* Nb₃Pd (Pm3̄n): DFT (LDA) highest phonon frequency at q = 0 for the cell used in the calculation 251.7 cm-1, νH 0.336, longitudinal sound speed in the polycrystalline material 5.766 km/s, speed of sound (shear waves, polycrystal) 2.865 km/s, θD^el 375.9 K